DFT results

Q: What does RPBE on rescaled r2SCAN geometries give for brittle cleavage along a (100) sheet of Sn solutes occupying Mo lattice sites in Mo (Im-3m, no. 229) (2.52 Sn per nm² or 1 per 4 primitive cells of the plane, neutral cell, cut between atomic planes 1.58 Å apart) (remark: the same calculation in r2SCAN missed its lab check; may be of another magnetic state)?
A: The relaxed ΔW_sep per Sn atom (bulk-to-surface E_seg, negative if embrittling) is -2.85 eV and the relative change in relaxed cleavage energy compared with the pristine crystal is -19.0 %.

Q: What does DFT (r2SCAN) give for brittle cleavage along a (111) sheet of Sn solutes occupying Si lattice sites in CoSi2 (Fm-3m, no. 225) (fluorite-type structure, 2.05 Sn per nm² or 1 per 4 primitive cells of the plane, neutral cell, cut between atomic planes 1.53 Å apart, with Si outermost on both sides) (remark: not checked against measurements)?
A: The relaxed ΔW_sep per Sn atom (bulk-to-surface E_seg, negative if embrittling) is -1.84 eV, the relative change in relaxed cleavage energy compared with the pristine crystal is -18.0 % and the relaxed work of separation W_sep (both surfaces combined) is 2.75 J/m².